{"formula": "sodium chromium bromide Na5CrBr8", "sg": "Cmmm, no. 65", "xc": "r2SCAN+U+rVV10 shifted to the HSE06 gap", "long-wavelength limit of the optical refractive index n∞": 1.77, "electronic part of the relative permittivity (εel)": 3.13, "RI at 589 nm": 1.82, "long-wavelength birefringence": 0.010, "birefringence (λ = 589 nm)": 0.013, "Abbe's number": 17}
{"formula": "Ti4SbAs2P", "sg": "P-3m1, no. 164", "xc": "DFT (r2SCAN)", "Fermi-level density of states g(EF) in the presence of SOC [per eV per atom]": 0.60}
{"formula": "barium calcium sulfide BaCaS2", "sg": "P63/mmc, no. 194", "xc": "r2SCAN+rVV10", "shortest Ca–S distance [Å]": 2.89, "shortest Ba–S distance [Å]": 3.13}
{"formula": "Tb3ONSe2", "sg": "C2/m, no. 12", "xc": "DFT (r2SCAN)", "average electron effective mass [m_0]": 0.98}
{"formula": "Ca-Ag-Zn compound Ca2Ag3Zn", "sg": "Fmmm, no. 69", "xc": "DFT (r2SCAN)", "imaginary dielectric function ε2 (interband only) at 3 eV": 3.2, "imaginary dielectric function ε2 (interband only) at 5 eV": 3.7}
{"formula": "Cu2Mg(PO4)2", "sg": "P1, no. 1", "xc": "DFT (r2SCAN)", "energy separation to the next valence band of the same spin [eV]": 0.23}
{"formula": "lanthanum iridium silver germanide La2Ir3AgGe4", "sg": "P-4m2, no. 115", "xc": "DFT (r2SCAN)", "Ag 4d electron count per atom (filled states)": 9.7, "band center ε_4d − EF of occupied Ag states [eV]": -5.61, "Ge 4s electron count per atom (filled states)": 1.4, "band center ε_4s − EF of occupied Ge states [eV]": -9.14, "Ge 4p electron count per atom (filled states)": 2.8, "band center ε_4p − EF of occupied Ge states [eV]": -3.57}
{"formula": "C26H26N2S4", "sg": "P1, no. 1", "xc": "r2SCAN+rVV10 shifted to the HSE06 gap", "computed absorption onset relative to the band gap [eV]": 0.02, "lowest photon energy with direct absorption coefficient α_dir ≥ 10 μm⁻¹ [eV]": 3.33, "coefficient of direct absorption for 589 nm light [per μm]": 0.00, "ideal solar cell efficiency for a 0.5 μm thick absorber with direct absorption only [%]": 12.4}
{"formula": "potassium niobium bromide K2Nb3Br9", "sg": "C2/m, no. 12", "xc": "r2SCAN + spin-orbit coupling", "spin splitting of the valence band [meV]": 0.00, "linear-in-k valence-band spin-splitting parameter [eV Å]": 0.00, "conduction-band spin splitting Δc [meV]": 0.00, "CB spin-splitting coefficient α [eV Å]": 0.00}
{"formula": "V3Fe", "sg": "Fm-3m", "xc": "DFT (r2SCAN)", "mean Bader effective charge QB of V [e]": 0.41, "mean Bader effective charge QB of Fe [e]": -1.23}
{"formula": "Y-Mn-Ga compound YMnGa4", "sg": "Pmma, no. 51", "xc": "DFT (r2SCAN)", "free-carrier plasma frequency [eV]": 2.97, "root mean square (RMS) electron velocity on the Fermi surface [×10⁵ m/s]": 4.15, "product of electrical resistivity ρ and carrier mean free path λ [×10⁻¹⁶ Ω m²]": 24.9, "ħω_p,min [eV]": 2.53, "Drude plasma energy (maximum over directions) [eV]": 3.36, "electrical resistivity times electron mean free path (ρ·λ) for transport along the best axis [×10⁻¹⁶ Ω m²]": 19.5}
{"formula": "SrRuZn3", "sg": "Pm-3m", "xc": "DFT (r2SCAN)", "shortest Ru–Zn distance [Å]": 2.40, "shortest Sr–Zn distance [Å]": 3.39}
{"formula": "scandium aluminum silicide ScAlSi", "sg": "Cmcm, no. 63", "xc": "DFT (r2SCAN)", "shortest Al–Si distance [Å]": 2.59, "shortest Sc–Si distance [Å]": 2.74}
{"formula": "TlPdI2Br6", "sg": "P1", "xc": "r2SCAN+rVV10", "effective mass of electrons at an angle of 8° to the normal of the ab plane [m_0]": 0.91, "conduction-band effective mass at 17° from [1−10] [m_0]": 2.3, "me* at 18° from b [m_0]": 5.5}
{"formula": "Zr-Cu-Zn compound Zr4CuZn", "sg": "I422, no. 97", "xc": "DFT (r2SCAN)", "Zr 4d partial density of states at the Fermi level per eV per Zr atom": 1.39, "Cu 3d partial density of states at the Fermi level per eV per Cu atom": 0.18, "Zn 3d partial density of states at the Fermi level per eV per Zn atom": 0.027}
{"formula": "Y2Rh4GaGe3", "sg": "P-4m2", "xc": "DFT (r2SCAN)", "Y-site Vzz [×10²¹ V/m²]": 2.77, "ηQ(Y)": 0.30, "Ga-site Vzz [×10²¹ V/m²]": -3.35, "ηQ(Ga)": 0.00, "absolute value of the nuclear quadrupole coupling constant of gallium [MHz]": 13.9, "position of the highest-frequency peak in the gallium NQR spectrum [MHz]": 6.93}
{"formula": "RbLiNpTe3", "sg": "Cmcm", "xc": "r2SCAN+rVV10", "mean Bader effective charge QB of Rb [e]": 0.80, "mean Bader effective charge QB of Li [e]": 0.86, "mean Bader effective charge QB of Np [e]": 1.72, "mean Bader effective charge QB of Te [e]": -1.13}
{"formula": "TlSiF5", "sg": "Imm2", "xc": "r2SCAN shifted to the HSE06 gap", "lowest photon energy with direct absorption coefficient α_dir ≥ 1 μm⁻¹ [eV]": 6.98, "computed absorption onset relative to the band gap [eV]": 0.44, "lowest photon energy with direct absorption coefficient α_dir ≥ 10 μm⁻¹ [eV]": 7.10, "coefficient of direct absorption for 589 nm light [per μm]": 0.00, "ideal solar cell efficiency for a 0.5 μm thick absorber with direct absorption only [%]": 0.0}
{"formula": "Pt2AgZn3", "sg": "P4/mmm", "xc": "DFT (r2SCAN)", "Pt 5d partial density of states at the Fermi level per eV per Pt atom": 0.19, "Ag 4d partial density of states at the Fermi level per eV per Ag atom": 0.043, "Zn 3d partial density of states at the Fermi level per eV per Zn atom": 0.007}
{"formula": "tin bismuth antimonide Sn3Bi3Sb", "sg": "P-1, no. 2", "xc": "hybrid DFT (HSE06)", "computed band gap including spin-orbit coupling [eV]": 0.00}
{"formula": "Mg5Ir6Sn", "sg": "Cmmm", "xc": "DFT (r2SCAN)", "reflectance dip wavelength [nm]": 670, "reflectivity at the dip wavelength [%]": 45}
{"formula": "La-Ga-Al compound La2GaAl", "sg": "P21/m, no. 11", "xc": "DFT (r2SCAN)", "N(EF) [per eV per atom]": 0.68}
{"formula": "Hf-Zr-Rh compound Hf3ZrRh2", "sg": "P4mm, no. 99", "xc": "DFT (r2SCAN)", "⟨ε2^inter⟩ (800–2500 nm)": 33}
{"formula": "Zr10Sn3Bi3", "sg": "P-62m", "xc": "DFT (r2SCAN)", "intensity reflection coefficient at 450 nm [%]": 44, "intensity reflection coefficient at 550 nm [%]": 50, "intensity reflection coefficient at 633 nm [%]": 50, "intensity reflection coefficient at 650 nm [%]": 51}